Computed values

formula, space group, case, method, remark, result
the reaction MoCl5* + B* → MoCl4* + BCl* on Mo(110), -, -, harmonic transition-state theory on RPBE//rev-vdW-DF2, "a lower path, on which other bonds change too, may exist; only an estimate, as no saddle converged", "log10 of the site-normalized forward rate constant in s⁻¹ at unit coverages, 200 °C 5.6; log10 of the site-normalized forward rate constant in s⁻¹ at unit coverages, 300 °C 6.9; log10 of the site-normalized forward rate constant in s⁻¹ at unit coverages, 400 °C 7.9; log10 of the backward rate constant in site⁻¹ s⁻¹ at 300 °C and unit coverages -1.9"
gas-phase reaction Sn(NHMe)4 → SnH(NHMe)3 + HN=CH2, -, -, PBE0-D3(BJ), -, size of the imaginary frequency along the reaction coordinate at the transition state 793 cm^-1; breaking C-H bond length in the transition state 1.539 angstrom; breaking Sn-N bond length in the transition state 2.363 angstrom; transition-state Sn-H bond length (bond being formed) 1.916 angstrom
amorphous InGaZnO₄ cooled from the melt at 3 K/ps, -, "O atom (bonded to 1 In, 1 Ga and 2 Zn; 2.78 Å from the defect) at an O vacancy (charge +2; the missing O was bonded to 2 Ga and 1 Zn; nearest metals Ga at 1.9 Å, Ga at 2.0 Å, Zn at 2.7 Å, Zn at 2.8 Å and Zn at 3.2 Å)", HSE06 on r2SCAN geometries, "such values missed their lab check; a learned potential made the glass; the sign means little, as η is near 1", ¹⁷O quadrupolar coupling constant C_Q -2.84 MHz
the gas-phase oxidative addition Ir(Me-amd)(CO) + SiH4 → IrH(Me-amd)(SiH3)(CO), -, "Me-amd: N,N'-dimethylacetamidinate", ωB97X-D3(BJ), -, product Si-H distance for the bond that was broken 2.18 angstrom; Mayer bond order of the broken Si-H bond in the product 0.18; d(Ir–Si) of the new bond in the product 2.29 angstrom; Mayer bond order (MBO) of the newly formed Ir–Si bond in the product 1.08; d(Ir–H) of the new bond in the product 1.59 angstrom; Mayer bond order (MBO) of the newly formed Ir–H bond in the product 0.81
amorphous HfO₂ film surface with an areal OH density of 6.7/nm², -, "reaction O-H* + HfCp(NMe2)3 → O-Hf(C5H5)(NMe2)2* + HNMe2 (HfCp(NMe2)3 = (cyclopentadienyl)tris(dimethylamido)hafnium) at a full inhibitor layer of hexanethiol (bound by HexSH + OH* → C6H13S* + H2O; 4.2 per nm²), 1.19 nm² supercell", rev-vdW-DF2//r2SCAN+rVV10, "not checked against measurements; from a constrained structure, not a true saddle; one patch of a glass that a learned potential made", "transition-state energy referenced to the reactants at infinite separation 4.98 eV; energy barrier with respect to the adsorbed state 5.62 eV; ΔETS, inhibited minus uninhibited surface, each at its best site 6.38 eV"
amorphous InZnO_x (In/Zn = 1/1), -, "O atom (bonded to 2 In and 2 Zn; 3.16 Å from the defect) at interstitial H (charge -1; as a hydroxyl; nearest metals Zn at 2.5 Å, In at 2.6 Å, In at 2.7 Å, Zn at 2.8 Å and In at 2.8 Å)", r2SCAN, "such values missed their lab check; a learned potential made the glass; it may ionize in a larger cell; metals trap two of the electrons, and in HSE06 such forms are almost never as stable as charge +1; includes a lasting rearrangement of the glass", ¹⁷O quadrupolar coupling constant C_Q 2.34 MHz; asymmetry parameter of the nuclear quadrupole interaction 0.81
"near-interface Ge dangling bond backed by three Ge, Al₂O₃ on Ge(001)", -, "0.6 Å into the Ge from interface 2, the lower (001) face of Ge against Al2O3, total charge 0, reaction: Ge• + H2 → Ge-H + H", RPBE, "one path at one site in one model; the released atom ends up bonded, not free; an end point may not be fully relaxed; not checked against measurements", forward reaction barrier 1.59 eV
"one Rh atom on free-standing graphene with a single C vacancy, at 4% biaxial tension", -, -, r2SCAN+rVV10, this method missed its lab check, "adsorption energy at the most stable site, relative to the isolated atom (positive = bound) 8.91 eV; relative energy of the permeation transition state (reference: isolated atom) -6.90 eV; energy change on moving one Rh atom from the bulk to its most stable site -3.13 eV; formation energy of the pass-through transition state, referenced to bulk Rh -1.12 eV; energy of the lowest-energy site referenced to the adatom on the pristine sheet -7.09 eV; energy relative to an adatom on the pristine sheet at the transition state for passing through -5.09 eV"
the gas-phase reaction Hf(CH3O)3Cp + B(OH)(OSiH3)2 → Hf(OB(OSiH3)2)(CH3O)3 + CpH, -, second reactant: a molecular model of boron's hydroxyl; surface modeled: silica, transition-state theory with Eckart tunneling on ωB97M-V//ωB97X-D3(BJ), "not checked against measurements; another of the model's groups binds in the highest saddle, which may lie too low; part of the path wasn't followed, so the barrier may be higher", "log10 per-collision reaction probability (HPL, 100 °C) -13.6; log10 per-collision reaction probability (HPL, 200 °C) -12.4; log10 per-collision reaction probability (HPL, 300 °C) -11.6; log10 per-collision reaction probability (HPL, 400 °C) -10.9"
MnP-type nickel monosilicide, No. 62, Sn_Ni defect, PBEsol, not checked against measurements, "hydrostatic strain-induced shift in formation energy at ΔV/V = -1.5% 272 meV; hydrostatic strain-induced shift in formation energy at ΔV/V = +1.5% -264 meV; E_f(ε) − E_f(0) for biaxial strain ε = -2% in the (001) plane 493 meV; E_f(ε) − E_f(0) for biaxial strain ε = +2% in the (001) plane -510 meV; formation energy change ΔE_form (uniaxial stress ∥ [100], -1% strain) 40 meV; formation energy change ΔE_form (uniaxial stress ∥ [100], +1% strain) -41 meV"
production of SH⁻ plus V(SH)₂ by dissociative attachment of a free electron to vapor-phase V(SH)₃, -, -, ωB97M-V//ωB97X-D3(BJ), not checked against measurements, "Eth (thermochemical, 0 K) 0.46 eV"
wurtzite GaN, P63mc, "B on Ga's site next to interstitial N, charge 0, spin 1/2, about Cs symmetry, nucleus: Ga with 4 N at 1.92 to 1.94 Å, 2.97 Å from the atom with the most spin", HSE06, the isotropic part lacks core polarization, "Fermi contact term for ⁶⁹Ga -35.8 MHz; b(⁶⁹Ga) (axial hf term, A∥ = a + 2b) -0.75 MHz"
SiO2 on the polar faces of 4H-SiC, -, O atom (bonded to 2 Si at 1.61 to 1.62 Å with an angle of 165°; 2.9 Å from the defect's centre; 2.5 Å into the amorphous SiO2 from the interface at the Si face (0001) of 4H-SiC) at a Si dangling bond (backed by three C) with added F (charge 0; 0.1 Å into the 4H-SiC from the interface at the Si face (0001) of 4H-SiC) in a stack, PBEsol ΔSCF on HSE06 geometries, atoms' shifts narrowly missed their lab check; one small model of the interface, O 1s core-level shift (CLS) referenced to the same atom in the defect-free cell -0.17 eV; initial-state term of ΔEB(O 1s) relative to the same atom in the defect-free model -0.27 eV; final-state term of ΔEB(O 1s) relative to the same atom in the defect-free model 0.10 eV
"dissociative electron ionisation of isolated ZrCl₃(O₂CH) (products: ZrCl₃, rearranged O₂CH⁺, 2 e⁻)", -, -, PBE0-D3(BJ)//ωB97X-D3(BJ), not checked against measurements, "Eth (thermochemical, 0 K) 12.72 eV"
bare (001) surface of C54-TiSi₂, -, "F atom (bonded to B) of intact adsorbed BF3, coverage = 0.64/nm2", r2SCAN on r2SCAN+rVV10 geometries, "the thin slab distorts; the surface is metastable, as it has a lower form", "Q_Bader of F (ground state) -0.84 e; Bader atomic charge q(F) in the core-hole final state, hole charge counted -0.03 e; Bader electron gain ΔN of the adsorbate in response to core ionization (overestimates the transferred charge) 0.49"
B1-phase Al₀.₆₇Sc₀.₃₃N with Zn occupying 4.17% and Ti occupying 4.17% of cation sites, -, "0 GPa, Al₂₈Sc₁₆Ti₂Zn₂N₄₈ quasirandom supercell, single configuration", PBEsol, not checked against measurements, a-axis lattice parameter 4.228 angstrom
Al2O3, R-3c, "cleavage on the (10-10) plane, corundum-type structure, cut between atomic planes 1.15 Å apart, with O outermost on both sides", r2SCAN, -, normal traction Tn at rigid opening δ = 0.15 Å 32.4 GPa; normal traction Tn at rigid opening δ = 0.3 Å 49.2 GPa; normal traction Tn at rigid opening δ = 0.45 Å 55.6 GPa; normal traction Tn at rigid opening δ = 0.52 Å 56.2 GPa; normal traction Tn at rigid opening δ = 0.6 Å 55.5 GPa; normal traction Tn at rigid opening δ = 0.8 Å 50.0 GPa
pristine RuAl (110) facet, -, "surface Ru atom (bonded to 6 Al and 4 Ru, and to 2 F of the adsorbate; 0.1 Å above the adsorbate-free surface's top heavy atom) beside reacted CF3 (split into CF (on Ru) and 2 × F (on Al and Ru)), coverage = 1.00/nm2", RPBE ΔSCF on r2SCAN+rVV10 geometries, "its lab check passed, but had no case like this; other products may be lower", Ru 3d5/2 binding energy shift relative to the substrate peak -0.13 eV
CH₃C(CH₃)CH₃* fragmentation step giving CH₃CCH₃* + CH₃* on a TiN(100) slab with an N/Ti mixed termination, -, -, rev-vdW-DF2, not checked against measurements, reaction energy with each species adsorbed separately 1.27 eV
silylation channel of the gas-phase NbF₅ + SiH₄ reaction leading to Nb(SiH₃)F₄ + HF, -, -, CCSD(T)//ωB97X-D3(BJ), not checked against measurements, reaction enthalpy ΔHr (298 K) 154.2 kJ/mol
tungsten(VI) oxide, No. 14, Liᵢ defect, DD-RSH-CAM, a lower state may be missing; this method missed its lab check, max. stable charge state q 1 e; lowest stable charge state 0.00 e
"gaseous bis(N,N'-diisopropylacetamidinato)magnesium (Mg(iPr-amd)2)", -, "C atom (bonded to 3 H and C; C-C 1.52 Å; one of 8 alike), molecule in vacuo", HSE06 ΔSCF on r2SCAN+rVV10 geometries, "its lab check passed, but lacked some of these elements", vacuum-referenced C 1s core-level binding energy calibrated against one experimental peak 289.98 eV; C 1s core-level shift with respect to C bound to 4 H atoms in gaseous CH₄ -0.86 eV
Ga₂O₃ with an amorphous structure, -, "Ga atom (with a share of the trapped electrons; neighbours O at 1.86, 1.90 and 1.98 Å; nearest metal Ga at 2.40 Å; 2.73 Å from the defect) at interstitial H (charge -1; as a hydroxyl; nearest metals Ga at 2.5 Å, Ga at 2.5 Å, Ga at 2.6 Å, Ga at 2.7 Å and Ga at 2.7 Å)", r2SCAN, "such values missed their lab check; a learned potential made the glass; metals trap two of the electrons, and in HSE06 such forms are almost never as stable as charge +1; includes a lasting rearrangement of the glass", ⁷¹Ga quadrupolar coupling constant C_Q -31.6 MHz; asymmetry parameter of the nuclear quadrupole interaction 0.69
aluminum, -, Si_Al defect, PBEsol, this method missed its lab check, "relaxation volume -2.4 Å^3; strain derivative of the formation energy under tensile biaxial strain in the (111) plane 14 meV/%; ∂E_form/∂ε for [100] uniaxial loading with free lateral relaxation, tensile strain positive 4 meV/%"
α-quartz silica, No. 154, "Ga_Si defect, defect charge 0, electron spin 1/2, point symmetry ~C1", r2SCAN on HSE06 geometries, "HSE06, which gave the structure, may spread the hole too far", spin population summed over all Ga atoms -0.01 electrons; spin population summed over all O atoms 1.02 electrons; spin population summed over all Si atoms -0.01 electrons
amorphous GaZnO_x (Ga/Zn = 1/5), -, "O atom (bonded to 4 Zn at 1.95 to 2.08 Å), undefected host, quenched structure no. 2", HSE06 on r2SCAN geometries, "such values missed their lab check; a learned potential made the glass; the sign means little, as η is near 1", ¹⁷O quadrupolar coupling constant C_Q 2.81 MHz
Ru(0001)/PdSi(010) junction between hcp Ru and MnP-type PdSi, -, "bottom-to-top order, 16:3 surface-cell match, maximum strain 1.6%, 9° twist between close-packed rows of successive crystals", RPBE, the same calculation in r2SCAN missed its lab check; an idealized interface; a lower structure may exist, Wad of the Ru/PdSi interface with Ru below 2.95 J/m^2
the gas-phase dissociative electron attachment e⁻ + MoOCl(NMe2) → MoOCl⁻ + NMe2, -, -, ωB97M-V//ωB97X-D3(BJ), not checked against measurements; a ground state's spin is unsure, "Eth (thermochemical, 0 K) 1.78 eV"
sinoite (disilicon dinitride oxide), -, Fe_Si defect, HSE06, this method missed its lab check on levels, "spectral width of the emission at T = 300 K (h⁺ capture, initial q = -2) 0.70 eV"
amorphous In-Ga-Zn-O (In:Ga:Zn = 1:1:4), -, "O atom (bonded to 2 In and 1 Zn; 3.51 Å from the defect) at an O vacancy (charge 0; the missing O was bonded to 1 In, 1 Ga and 1 Zn; nearest metals In at 1.1 Å, Zn at 1.8 Å, Ga at 2.9 Å, Zn at 3.1 Å and Zn at 3.3 Å)", r2SCAN, such values missed their lab check; a learned potential made the glass, ¹⁷O quadrupolar coupling constant C_Q 5.62 MHz; asymmetry parameter of the nuclear quadrupole interaction 0.44
wurtzite ZnO, P63mc, "Se on O's site, charge +1, spin 1/2, about C1 symmetry, nucleus: O with 4 Zn at 1.95 to 1.99 Å, 3.29 Å from the atom with the most spin", HSE06, -, PAW-sphere p spin population of the atom 0.038 electrons
NiPt₂Ge, No. 69, r2SCAN-optimized geometry with lattice parameters a < b < c, PBEsol, -, ⟨vF⟩ 2.73 ×10⁵ m/s